Formula  Space group  System  Functional  Result
Pt3PdSi4  #6  [001], [100] shear strain component = +3.6%  GGA-PBEsol  average nearest-neighbor distance 2.420 Å; shortest Si nearest-neighbour distance 2.385 Å; maximum distance from Si to its first-shell neighbors 2.854 Å
Ti3Nb2N5  R-3m  on the lattice of Hf3Nb2N5  r2SCAN meta-GGA  average nearest-neighbor distance 2.224 Å; mean bond length between the Ti site and its 6 nearest neighbours 2.212 Å